Computed values

[optB88-vdW//rev-vdW-DF2] hydrogen loss from adsorbed H2O (H2O* → OH* + H*) on the Ir(111) slab carrying 1.9 preadsorbed C5H4Me groups per nm², surface cell area 1.61 nm² (remark: the same calculation in rev-vdW-DF2 missed its lab check on clean surfaces' barriers; any barrier to entering the layer is left out): E_TS − E(gas-phase reactant) = 0.28 eV
[PBEsol on HSE06 geometries] wurtzite gallium nitride in P63mc, lithium–iron defect pair (LiGa–FeGa), charge +1, spin 3, about Cs symmetry, nucleus: Ga with 4 N at 1.93 to 1.95 Å, 5.57 Å from the atom with the most spin, mean of 2 alike (remark: may be spin-contaminated; not a gapped ground state in this method; the isotropic part lacks core polarization): A_iso(⁶⁹Ga) = -12.5 MHz, anisotropic part (A∥ − a_iso)/2 of the ⁶⁹Ga hyperfine interaction = 0.37 MHz
[PBEsol on HSE06 geometries] wurtzite aluminum nitride in P63mc, oxygen–calcium defect pair (ON–CaAl), charge +1, spin 1/2, about C1 symmetry, nucleus: Al with 4 N at 1.86 to 1.91 Å, 1.91 Å from the atom with the most spin (remark: the isotropic part lacks core polarization): ²⁷Al isotropic hyperfine coupling constant = -19.8 MHz, ²⁷Al anisotropic hyperfine constant b (A∥ = a + 2b) = 0.45 MHz
[r2SCAN+rVV10//rev-vdW-DF2] elementary step HCHO* → CH2* + O* on EtCp-covered Ru(0001) (1.9 EtCp nm⁻²), surface cell area 1.59 nm² (remark: not checked against measurements): energy change of the surface reaction, each species adsorbed on its own = -1.07 eV
[PBEsol] hydroxylated α-cristobalite SiO2(101) (single silanols, 4.9 OH/nm²), band of the bend of OH bonded to Si (mixed with the Si-O stretch of OH bonded to Si; motion of the slab's own bonds; 3 modes per cell) at the reacting site before the step O-H* + Hf(OMe)4 → O-Hf(OMe)3* + MeOH, cell area 1.6 nm² (remark: not checked against measurements): infrared band strength per cell for out-of-plane polarisation = 44 km/mol
[r2SCAN with HSE06 band edges] InAlP2 in P-4m2, interstitial Cr, in the growth that favours it most, with chemical potentials relative to the elements of -0.4 eV for Cr (remark: a lower state may be missing; an unsure finite-size correction; not checked against measurements): formation energy E_f of the defect with charge +4 for a Fermi level at the top of the valence band = 1.14 eV, formation energy E_f of the defect with charge +3 for a Fermi level at the top of the valence band = 0.54 eV
[r2SCAN+rVV10] amorphous HfO2 surface carrying 6.7 × 10¹⁴ OH/cm², band of the bend of OH bonded to two Hf (the highest in wavenumber of 7 such; one mode per cell) at the reacting site after the step O-HfCl3* + H2O → O-HfCl2(OH)* + HCl (earlier: HfCl4 binds at O-H and loses Cl as HCl), cell area 1.2 nm² (remark: not checked against measurements; one small patch, and a learned potential made the glass; the product may have lower forms): infrared band strength per cell for out-of-plane polarisation = 3.3 km/mol
[r²SCAN] monoclinic ZrO2 in P21/c, Ga on Zr's site next to N on O's site, in its lowest form at each charge (remark: not checked against measurements): lowest eigenvalue of the elastic dipole tensor in charge state +2, with the Fermi level at the VBM (positive for lattice expansion) = -2.4 eV, P_2 (principal elastic dipole components ordered P_1 ≤ P_2 ≤ P_3, positive = expansive), q = +2, E_F = E_VBM = 3.7 eV, maximum eigenvalue of the elastic dipole tensor P_ij for q = +2 and E_F = E_VBM (positive = expansive) = 6.7 eV
[PBEsol ΔSCF on HSE06 geometries] β-phase Ga2O3(001) with an amorphous SiO2 overlayer, O atom (bonded to 3 Ga at 1.84 to 1.92 Å; 1.3 Å into the β-Ga2O3 from the interface) in a stack (remark: atoms' shifts narrowly missed their lab check; one small model of the interface): O 1s BE shift vs. the mean BE inside β-Ga2O3 = 0.22 eV, initial-state part of the O 1s shift (relative to the mean line inside the β-Ga2O3) = 0.04 eV, final-state (screening) part of the O 1s shift (relative to the mean line inside the β-Ga2O3) = 0.18 eV
[PBEsol on HSE06 geometries] 4H-SiC in P63mc, Be on Si's site next to Ti on Si's site, 4H polytype, charge -1, spin 1/2, on the hexagonal site of Si and the quasi-cubic site of Si, about C1 symmetry, nucleus: Ti with 4 C at 1.95 to 2.06 Å, part of the defect, 4.42 Å from the atom with the most spin (remark: transition-metal guests' couplings missed their lab check): isotropic part of the ⁴⁷Ti hyperfine tensor = -0.24 MHz, A_dip(⁴⁷Ti) (A∥ = A_iso + 2A_dip) = -0.72 MHz
[HSE06 on r2SCAN+rVV10 geometries] m-phase Hf0.5Zr0.5O2 (P21/c) containing strontium at 3.12% and tantalum at 6.25% of all cations, fully relaxed, single Zr15Hf14Ta2SrO64 SQS (remark: not checked against measurements): highest occupied electronic level measured from that of the polar Pca2_1 structure, with energies lined up at the anions = -0.03 eV, CBM position referenced to the CBM of the polar Pca21 phase, using anion alignment = -0.04 eV
[G0W0@ωB97X-D3(BJ)//ωB97X-D3(BJ)] gaseous Co(EtCp), name: (ethylcyclopentadienyl)cobalt (remark: not checked against measurements): electron binding energy of occupied level 19, numbered downward from the highest with degenerate levels taken together = 17.1 eV, electron binding energy of occupied level 20, numbered downward from the highest with degenerate levels taken together = 17.5 eV, electron binding energy of occupied level 21, numbered downward from the highest with degenerate levels taken together = 20.1 eV, electron binding energy of occupied level 22, numbered downward from the highest with degenerate levels taken together = 21.8 eV, electron binding energy of occupied level 23, numbered downward from the highest with degenerate levels taken together = 24.4 eV, electron binding energy of occupied level 24, numbered downward from the highest with degenerate levels taken together = 26.4 eV
[LC-ωPBE-D3(BJ)/SMD//B3LYP-D4] Si-O bond-breaking step in wet etching of low-k SiCOH (modeled by the Si(CH3)(OH)2-OSiH3 cluster) by HF in water, with 2 extra explicit water molecules and 1 M etchant, via an associative route (remark: this method missed its lab check): Gibbs free energy of the reactant complex relative to the separated reactants at 25 °C = 20.8 kJ/mol, first transition-state Gibbs energy referenced to infinitely separated reactants (silicon–fluorine bond formation and 2 hydrogen transfers, 25 °C) = 73.4 kJ/mol, relative free energy ΔG of the adduct IM1 at 25 °C (separated reactants taken as zero) = 68.8 kJ/mol, ΔG(separated reactants → TS2) at 25 °C with 2 H transfers in TS2 = 69.5 kJ/mol, ΔG of the second intermediate vs. separated reactants (adduct, 25 °C) = 50.4 kJ/mol, ΔG of the product complex vs. separated reactants (25 °C) = 17.6 kJ/mol
[RPBE on rescaled rev-vdW-DF2 geometries] Pt_Zr defect 4.3 Å beneath the Si-terminated (021) surface of ZrSi2, cell axes ordered c < a < b (remark: the same calculation in rev-vdW-DF2 missed its lab check on pure metals): Pt-for-Zr substitution energy vs. solid platinum and zirconium = 2.77 eV, E_seg (vs. equivalent site 4.6 Å deep, negative when this site is preferred) = 0.21 eV
[r²SCAN] amorphous Ga-Zn mixed oxide with a molar Ga-to-Zn ratio of 2:1, Ga atom (bonded to 5 O; to 4 O without the defect; 3.38 Å from the defect) at an O vacancy (charge +2; the missing O was bonded to 2 Ga and 1 Zn; nearest metals Ga at 1.9 Å, Ga at 2.2 Å, Zn at 2.5 Å, Ga at 3.4 Å and Ga at 3.5 Å) (remark: not checked against measurements; a learned potential made the glass; without the cell's charged background, about 0.2 eV higher per unit of positive charge; with the core hole its sign may differ): Ga 1s XPS binding energy shift (initial-state approximation) referenced to the mean of all Ga sites in the defect-free film = 0.93 eV, Ga 1s binding energy shift in the initial-state approximation, relative to the same atom without the defect = 0.63 eV
[r²SCAN] amorphous 1:3:6 indium-gallium-zinc oxide, Zn atom (bonded to 4 O; 2.86 Å from the defect) at an O vacancy holding one H (charge +1; as H on metal; the missing O was bonded to 4 Zn; nearest metals Zn at 2.0 Å, Zn at 2.0 Å, Zn at 2.9 Å, Zn at 2.9 Å and Zn at 3.3 Å) (remark: such values missed their lab check; a learned potential made the glass): ⁶⁷Zn NMR quadrupolar coupling parameter C_Q = 28.0 MHz, EFG asymmetry parameter η = 0.47
[harmonic transition-state theory on r2SCAN+rVV10//rev-vdW-DF2] reaction Mo((CH3)3CN)(N(CH3)2)* → Mo(N(CH3)2)* + (CH3)3CN* on Mo/Si-terminated tetragonal MoSi2(110) (remark: the same calculation in rev-vdW-DF2 missed its lab check on barriers; no saddle, and the path may rise further): log10 k_fwd (s⁻¹) at 200 °C = 3.6, log10 k_fwd (s⁻¹) at 300 °C = 5.2, log10 k_fwd (s⁻¹) at 400 °C = 6.3, common logarithm of the rate constant of the back reaction in s⁻¹ per site, at 300 °C and unit coverages = 7.0
[HSE06] ordered Hf0.5Zr0.5O2 in P21, platinum at the zirconium position (PtZr), ordered phase of the alloy (remark: the carriers may be the host's own; a charge may not be stable): most positive stable charge state = 3 e
[PBEsol (partly with r2SCAN force constants) + T-matrix] cubic indium(III) oxide, tin at the indium position (SnIn), In position of site symmetry S6, defect charge +1 (remark: not checked against measurements; the defect's scattering is probably a little low; a charged defect's resonance can depend on the cell's size): lowest phonon scattering resonance frequency (sharp or broad) from phase-shift analysis = 3.5 THz
[harmonic transition-state theory on r2SCAN+rVV10//rev-vdW-DF2] Si3H8* → SiH3SiHSiH3* + H* on NiSi(111) (Ni/Si-terminated) with 1.9 nm⁻² of preadsorbed acetylacetonate, 1.54 nm² cell, acac: acetylacetonate (remark: the same calculation in rev-vdW-DF2 missed its lab check on clean surfaces' barriers; an adsorbed state may be short-lived): log10 k_fwd (s⁻¹) at 200 °C = 13.0, log10 k_fwd (s⁻¹) at 300 °C = 13.1, log10 k_fwd (s⁻¹) at 400 °C = 13.0
[r2SCAN on r2SCAN+rVV10 geometries] NH2/NH-terminated β-Si3N4(0001) with 6.0 NH2 nm⁻² and 6.0 NH nm⁻², C atom (in a molecule with no bond to the surface; bonded to N and 3 C) of intact adsorbed Ta(NtBu)(NEt2)3, coverage 0.67 × 10¹⁴ cm⁻²: ground-state Bader charge of C = 0.51 e, atoms-in-molecules (AIM) charge on C with the core vacancy present and its charge counted = -0.66 e, number of electrons gained by the adsorbate on core-hole formation from Bader analysis, which overestimates the charge transfer = 0.05
[RPBE] Ge in Fd-3m, ordered alloy with Al on 1 of 16 Ge sites, neutral Ge15Al cell of symmetry F-43m, in tension along [111], other stresses relaxed: true stress at 15% tensile strain = 10.8 GPa, true stress at 17.5% tensile strain = 11.3 GPa, true stress at 20% tensile strain = 11.0 GPa
[r2SCAN+rVV10] hydroxylated α-Al2O3(0001) (15.3 bridging OH/nm²), band of the bend of CH bonded to two C and Ru (mixed with the bend of OH bonded to two Al; the 5th highest in wavenumber of 5 such; 6 modes per cell) at the reacting site after the step O-H* + RuCp2 → O-Ru(C5H5)* + CpH, cell area 1.4 nm² (remark: such values missed their lab check in r2SCAN+rVV10; the product may have lower forms): position of the band's lowest-lying mode in the harmonic approximation = 779 1/cm, highest harmonic frequency in the band = 832 1/cm
[rev-vdW-DF2] MoO2Cl2 adsorbed on Si-terminated Mo3Si(110) precovered with 17.7 Mo per nm², 1.35 nm² cell (remark: this method missed its lab check on clean surfaces; an adsorbed state may be short-lived; it may split as it lands): energy of adsorption (negative = exothermic) = -7.37 eV
[rev-vdW-DF2] interstitial O in the subsurface of Sc-terminated ScSi(010), cell axes with c < a < b, O density 1.7 nm⁻², best site from 0 to 2.15 Å into the slab (remark: run without spin, though it may be magnetic): lowest of the three O normal-mode frequencies in a rigid host = 317 1/cm, O local vibrational mode (LVM) frequency, middle of three, host frozen = 466 1/cm, wavenumber ν̃ of the highest of three localised oxygen vibrations in a static lattice = 582 1/cm
[r2SCAN+rVV10] O-covered Nb(110) at a coverage of 3.3 O atoms/nm², starting from the clean surface, 0.92 nm² surface cell: mean Bader charge of added O bonded to 3 Nb = -1.25 e, d_O-Nb (avg.), added O bound to 3 Nb = 2.041 Å
[rev-vdW-DF2] Hf(NH3)Br* → Hf(NH2)Br* + H* on Hf/N-terminated HfN(100) (remark: this method missed its lab check; the barrier may be too low, as DFT didn't follow the whole path): forward barrier E_a,fwd, referenced to the adsorbed reactant = 0.34 eV
[rev-vdW-DF2] bare tetragonal SrTiO3(001), SrO-ended, ordered monolayer of the sulfonic acid C8H18O3S (R-SO3H → RSO3* + H*, R = octyl, H* on a surface anion), 4.95 molecules per nm², 3 per cell (remark: not checked against measurements): SAM formation energy per molecule vs the unfunctionalized surface and gas-phase precursor (negative if exothermic) = -3.04 eV, reaction energy per unit area relative to the uncoated surface and gas-phase molecules (negative = favorable) = -15.1 eV/nm²
[ωB97X-D3(BJ)] insertion reaction Sn(CH3)4 + SiCl2 → Sn(SiCl2CH3)(CH3)3 in the gas phase: ΔS‡(298 K, 1 bar) relative to separated reactants on the singlet surface = -171.6 J/(mol K), vibrational zero-point component of Δ‡H on the singlet PES referenced to the separated reactants = 4.5 kJ/mol
[PBEsol] cubic zinc sulphide, gold at an interstitial site (Au_i), in the lowest-energy configuration along its migration path (remark: not checked against measurements): relaxation volume at charge +1, Fermi level at the top of the valence band = 28.4 Å³, relaxation volume ΔV_rel of the +1 charge state, Fermi energy at the conduction band edge = 37.1 Å³
[HSE06 on r2SCAN geometries] amorphous Ga-Zn mixed oxide with a molar Ga-to-Zn ratio of 1:1, Zn atom (neighbours O at 1.95, 1.95 and 2.04 Å; H at 1.58 Å; nearest metal Ga at 2.71 Å; 1.58 Å from the defect) at an O vacancy holding one H (charge 0; as H on metal; the missing O was bonded to 1 Ga and 3 Zn; nearest metals Zn at 1.8 Å, Ga at 1.9 Å, Zn at 1.9 Å, Zn at 2.0 Å and Zn at 3.7 Å) (remark: a learned potential made the glass; it may ionize in a larger cell; this form is never the stable one in HSE06): s-orbital spin population in the atom's PAW sphere = 0.011 electrons, p-electron spin moment of the atom within its PAW sphere = 0.012 electrons, d spin density integrated over the atom's PAW sphere = 0.004 electrons
[HSE06//r2SCAN+rVV10] Si(111), with one OH on each top Si atom, after replacing 5.2 OH per nm² by F, 1.15 nm² cell (remark: r2SCAN+rVV10 missed its lab check on level shifts): valence-band maximum (VBM) of the upper half-slab on the absolute vacuum scale = -6.10 eV, lowest unoccupied eigenvalue of the upper half of the slab, aligned to the vacuum level = -4.53 eV